Computed values

DFT (r2SCAN) predicts that CaMgAl (Imma, orthorhombic) has a formation enthalpy of -0.21 eV per atom.
r2SCAN+rVV10 gives KIr4Al3As (P4/nmm, tetragonal) a formation enthalpy of -0.81 eV per atom.
DFT (r2SCAN) gives Ti9C8 (R-3) a formation enthalpy of -1.00 eV per atom.
DFT (r2SCAN) predicts that ordered AlAs0.5P0.5 (P3m1, trigonal) has a formation enthalpy of -0.67 eV per atom.
DFT (r2SCAN) gives BaPrAlTiO6 (P4mm) a formation enthalpy of -3.44 eV per atom.
DFT (r2SCAN) gives Hf2Si3As (Cmcm, orthorhombic) a formation enthalpy of -0.66 eV per atom.
DFT (r2SCAN) predicts that Li2Y14SnSi15 (Pmm2, orthorhombic) has a formation enthalpy of -0.81 eV per atom.
DFT (r2SCAN) gives Pd4In3Sb5 (P-43m, cubic) a formation enthalpy of -0.34 eV per atom.
DFT (r2SCAN) predicts that La3YSi4O13 (P-1, triclinic) has a formation enthalpy of -3.38 eV per atom.
DFT (r2SCAN) predicts that Hf4Ti2TlPbB10 (P3m1, trigonal) has a formation enthalpy of -0.88 eV per atom.
r2SCAN+rVV10 gives CaBe2As2 (I4/mmm, tetragonal) a formation enthalpy of -0.69 eV per atom.
r2SCAN+rVV10 gives Cd2SnGeN4 (Pmn21, orthorhombic) a formation enthalpy of -0.02 eV per atom.
DFT (r2SCAN) predicts that Y2Co3NiGe4 (P-4m2, tetragonal) has a formation enthalpy of -0.61 eV per atom.
DFT (r2SCAN) predicts that Sc2Hf3Sb3 (Cmcm, orthorhombic) has a formation enthalpy of -0.64 eV per atom.
r2SCAN+rVV10 predicts that MgAl2GeAs4 (I-42m, tetragonal) has a formation enthalpy of -0.47 eV per atom.
r2SCAN+rVV10 gives Ag2(AsF6)F (Fd-3m, cubic) a formation enthalpy of -1.90 eV per atom.
DFT (r2SCAN) predicts that CdAl2Te4 (I-42m, tetragonal) has a formation enthalpy of -0.57 eV per atom.
DFT (r2SCAN) predicts that ThCoC (P42/mmc, tetragonal) has a formation enthalpy of -0.31 eV per atom.
DFT (r2SCAN) predicts that AcNiC2 (P41) has a formation enthalpy of -0.20 eV per atom.
DFT (r2SCAN) predicts that TiWB2 (Cmcm) has a formation enthalpy of -0.72 eV per atom.
r2SCAN+rVV10 gives AgCd4InTe2Se4 (C2, monoclinic) a formation enthalpy of -0.57 eV per atom.
DFT (r2SCAN) gives CdAl4O7 (C2/c, monoclinic) a formation enthalpy of -2.95 eV per atom.
DFT (r2SCAN) gives LiNb6Sb4Te10 (I-43m, cubic) a formation enthalpy of -0.43 eV per atom.
DFT (r2SCAN) gives RbK2SeF (Pna21) a formation enthalpy of -1.94 eV per atom.
DFT (r2SCAN) gives PbMg16Hf15N32 (P-4m2, tetragonal) a formation enthalpy of -1.56 eV per atom.
Experimentally, Ni2B (tetragonal, I4/mcm) has a formation enthalpy of -0.22 eV/atom (298 K). DFT (r2SCAN) predicts that Ni2B (Fm-3m, cubic) has a formation enthalpy of -0.25 eV per atom.
DFT (r2SCAN) predicts that Mn2Co2NiRhSn2 (R3m) has a formation enthalpy of -0.30 eV per atom.
DFT (r2SCAN) predicts that Ca6Ni16Si7 (R3m, rhombohedral) has a formation enthalpy of -0.46 eV per atom.
r2SCAN+U gives Cu2MoO4 (C2/c, monoclinic) a formation enthalpy of -1.32 eV per atom.
hybrid DFT (HSE06) predicts that MgBeSi2P4 (Pc, monoclinic) has a formation enthalpy of -0.44 eV per atom.
DFT (r2SCAN) predicts that MgThN2 (R-3m) has a formation enthalpy of -1.32 eV per atom.
DFT (r2SCAN) predicts that Au3InO6 (C2/m) has a formation enthalpy of -0.38 eV per atom.